First-principles data

Crystal & Symmetry & System & Theory & Result \\
\hline
InSb3S2Te4 & P1 & - & rVV10 & unit cell dimension a 4.303 Å; lattice parameter b 7.371 Å; cell length c 10.23 Å; mass per unit volume 5.566 g/cm3; mean nearest-neighbour (NN) spacing 2.759 Å; average spacing between neighboring layers 9.920 Å \\
In3GaTeSe3 & Cm & Bi substituting for Te (next to 3 In), 1 in 6 & r²SCAN+D3(BJ) & unit cell dimension a 6.952 Å; lattice parameter b 4.014 Å; cell length c 34.18 Å; mean distance between the dopant and its 3 nearest neighbours 2.880 Å; change in cell volume per atom -0.150 % \\
BaSr2MgSi2O8 & P-3m1 & Ga substituting for Si, 1 in 6 & r2SCAN & unit cell dimension a 5.520 Å; cell length c 7.064 Å; mean distance between the dopant and its 4 nearest neighbours 1.813 Å; change in cell volume per atom 1.569 % \\
Bi3LuO6 & R-3 & S substitutional on O (S_O) (4-fold site), site fraction 1/24 & r2SCAN & unit cell dimension a 10.37 Å; cell length c 11.17 Å; mean distance between the dopant and its 4 nearest neighbours 2.782 Å; change in cell volume per atom 3.768 % \\